Q: What does r²SCAN+D3(BJ) give for C6H2B2Cl2Se4 in No. 2 (-3% biaxial strain in (001), no Poisson relaxation)?
A: The mean nearest-neighbor separation is 1.526 Å, the shortest center-to-vertex distance in the Se coordination polyhedron is 1.892 Å and the maximum first-shell bond length around selenium is 1.925 Å.

Task: estimate the LDA result for Hf2TiVO8 in Pmm2 (remark: doubtful: it includes the strain energy of another functional's geometry).
Answer: enthalpy of formation -3.57 eV per atom

Q: What does PBEsol give for Fe4CoPdMn2 in I4/mmm (remark: doubtful)?
A: The calculated energy band gap is 0.00 eV.

Q: What does HISS give for Au4AgSn in No. 65?
A: The calculated energy band gap is 0.00 eV.

Task: estimate the PET-MAD-S 1.6 (machine-learned potential) result for AuCu2GeTe4 in No. 121.
Answer: lowest zone-center optical phonon frequency (negative if imaginary) 42.12 cm-1

Task: estimate the PBEsol result for Nb2Mo3 in No. 166.
Answer: volume 16.1 A^3/atom

Task: estimate the rev-vdW-DF2 result for GaBN2 in Aem2 (on the lattice of AlBN2) (remark: doubtful).
Answer: harmonic mean of the directional hole effective masses 1.104 m_e

Task: estimate the HSE06 result for Hf3NbO8 in No. 65 (+1% uniaxial strain parallel to [001]) (remark: doubtful: a missing or small moment may come from starting with too little spin, or none).
Answer: calculated energy band gap 0.00 eV

Task: estimate the r2SCAN result for Cd2Hf3O8 in No. 12 (remark: doubtful).
Answer: harmonic mean of the directional hole effective masses 1.682 m_e

Q: What does SevenNet-l3i5 (machine-learned potential) give for Ba2UMgS6 in No. 225?
A: The volume is 25.9 A^3/atom.

Task: estimate the PBEsol result for TlLi2BiCl6 in No. 148 (pressurized to 1 GPa).
Answer: harmonic mean of the directional hole effective masses 0.682 m_e

Task: estimate the r²SCAN+rVV10 result for W2SSe3 in No. 25.
Answer: calculated energy band gap 1.02 eV